Task: estimate the revTPSS result for Ti2CSi [P6_3/mmc] (remark: doubtful: it includes the strain energy of another functional's geometry).
Answer: E_f -0.92 eV/atom

Task: estimate the r2SCAN result for Ag5Sn [C2].
Answer: E_f 0.01 eV/atom

Q: What does optB88-vdW give for ZrMgSiO5 [Cc] (remark: doubtful: it includes the strain energy of another functional's geometry)?
A: The E_f is -3.28 eV/atom.

Q: What does HSE06 give for CaRuRhP2 [I-4m2]?
A: The E_f is -1.12 eV/atom.

Q: What does r2SCAN give for AuBa2N [R-3m]?
A: The E_f is -0.71 eV/atom.

Task: estimate the r2SCAN result for Zn2BeGe3As6 [C2].
Answer: E_f -0.22 eV/atom

Task: estimate the PET-MAD-S 1.6 (machine-learned potential) result for GaInScYN4 [Pm].
Answer: E_f -0.98 eV/atom

Q: What does SevenNet-l3i5 (machine-learned potential) give for VSi2 [Fddd]?
A: The E_f is -0.50 eV/atom.
Experimentally, VSi2 (P6222) has a formation enthalpy of -125.52 kJ/mol (298 K).

Q: What does PBEsol give for YSc2In2N5 [Cm]?
A: The E_f is -1.09 eV/atom.

Task: estimate the SevenNet-l3i5 (machine-learned potential) result for Y2LaInO [P4/mmm].
Answer: E_f -1.48 eV/atom

Q: What does PBEsol give for BaGeN [R-3m]?
A: The E_f is 0.22 eV/atom.

Task: estimate the r2SCAN+SOC result for In3GaAl2Sb6 [Cm] (remark: doubtful: it includes the strain energy of another functional's geometry).
Answer: E_f -0.24 eV/atom

Q: What does LDA give for Mo3P [Pm-3n]?
A: The E_f is -0.19 eV/atom.

Task: estimate the WC result for AgCuSrBa [F-43m].
Answer: E_f 0.02 eV/atom

Task: estimate the PET-OMat-S (machine-learned potential) result for Ru2N [P63/mmc].
Answer: E_f 0.37 eV/atom

Q: What does PBEsol give for Ti3C2Si [P63/mmc]?
A: The E_f is -0.93 eV/atom.

Task: estimate the PET-MAD-S 1.6 (machine-learned potential) result for ordered HgSn0.5Ge0.5As0.5P1.5 [P1].
Answer: E_f -0.01 eV/atom

Q: What does HSE06 give for ordered Hg0.25Cd0.75S0.25Te0.75 [P3m1]?
A: The E_f is -0.53 eV/atom.

Task: estimate the optPBE-vdW result for Ge3Sb2Se2Te4 [R3m].
Answer: E_f -0.12 eV/atom

Task: estimate the HSE06 result for AuAg3Ca4Sb4 [Imm2].
Answer: E_f -0.80 eV/atom

Task: estimate the r2SCAN result for ordered Cs0.5Rb0.5AgBr0.5Cl1.5 [Cm].
Answer: E_f -1.42 eV/atom

Q: What does HSE06 give for AlHg2CuSe2S2 [Fmm2]?
A: The E_f is -0.56 eV/atom.

Task: estimate the LDA result for Ga2In5AsSb6 [R3m] (remark: doubtful: it includes the strain energy of another functional's geometry).
Answer: E_f -0.11 eV/atom

Q: What does SevenNet-l3i5 (machine-learned potential) give for Cu4TiMg [F-43m]?
A: The E_f is -0.09 eV/atom.

Task: estimate the RPA@r2SCAN result for Na4HF3 [Pm-3m].
Answer: E_f -2.30 eV/atom

Task: estimate the vdW-DF3-opt2 result for InSb3SeTe5 [Pm].
Answer: E_f -0.18 eV/atom

Task: estimate the N12 result for Cs2SeS2 [Cmc2_1] (remark: doubtful: it includes the strain energy of another functional's geometry).
Answer: E_f -0.75 eV/atom

Q: What does optB88-vdW give for InGa2B2As5 [R3m] (remark: doubtful: it includes the strain energy of another functional's geometry)?
A: The E_f is 0.08 eV/atom.

Task: estimate the PBEsol result for AgSiAs [R3m].
Answer: E_f 0.12 eV/atom

Q: What does PBEsol give for MoNiSn [P63/mmc]?
A: The E_f is 0.03 eV/atom.

Task: estimate the WC result for AuAgRuV [Pmmm] (remark: doubtful: it includes the strain energy of another functional's geometry).
Answer: E_f 0.20 eV/atom

Q: What does PBEsol give for ZrNb2N3 [R32]?
A: The E_f is -1.49 eV/atom.